Computed values

Task: estimate the MEAM (force field) result for CoNiAl2 in Pmma.
Answer: lowest Γ-point phonon frequency excluding acoustic modes (imaginary reported as negative) 101.5 cm-1